Task: estimate the DFT (PBEsol) result for V₃W(001) surface (Cmcm, orthorhombic) (t_film = 8.5 Å).
Answer: surface energy γ 2.91 J m-2

Task: estimate the r2SCAN+SOC result for Y₂Hf₂N₃(001) surface (C2/m, monoclinic) (t_film = 10.9 Å) (remark: doubtful: it includes the strain energy of another functional's geometry).
Answer: surface energy γ 1.80 J m-2